Computed values

formula  symmetry  functional  remark  bulk modulus [GPa]
Zr2VN  Immm, #71  PET-MAD-S 1.6 (machine-learned potential)  -  128
Ba2Ag2Al  Immm  DFT-PBEsol  -  35
In2GaP3  Cmc2_1, #36  DFT-PBEsol  -  71
Mg6Pd2Cu  P-3m1  DFT-PBEsol  -  67
W2RuAg  Cmmm, #65  DFT-PBEsol  -  282
Pb2Sn2CdTe5  P3m1, #156  SevenNet-l3i5 (machine-learned potential)  -  34
Cu10InSn  C2/m, #12  DFT-PBEsol  doubtful: it relaxed to a cell whose proportions differ from the given one's by over 8%  142
BAl3P3As  Pmm2, #25  PET-OMat-S (machine-learned potential)  -  90
V5Os  Cmmm, #65  MACE-MPA-0 (machine-learned potential)  -  251
ordered Ti0.5Zr0.5WN2  Amm2, #38  PET-OMAD-S (machine-learned potential)  -  296
WPtRu  P4/nmm, #129  DFT-PBEsol  -  306
Li2CaBr4  C2/m  DFT-PBEsol  -  12
MoMn2Si  Fm-3m, #225  DFT-PBEsol  -  285
NbMo3Al4  Pm, #6  DFT-PBEsol  -  172
IrRhCdIn  F-43m, #216  PET-OMat-S (machine-learned potential)  -  155
Cs2Rb2AuI2Br  Cmmm  DFT-PBEsol  -  11
RbCrSe2  I-4m2  DFT-PBEsol  -  31
Cu2GeSSe2  Imm2, #44  DFT-PBEsol  -  75
MgLu3N  Pm-3m, #221  MACE-MPA-0 (machine-learned potential)  -  92
CdHg2Te2Se  Cmc2_1, #36  GAM  -  29
Mg2AuCu  Fm-3m, #225  MACE-MPA-0 (machine-learned potential)  -  72
SnZnS2  R-3m, #166  DFT-PBEsol  -  76
B4P2AsSb  R3m, #160  DFT-PBEsol  -  141
CsBe2Cl5  C2, #5  PET-OMat-S (machine-learned potential)  -  11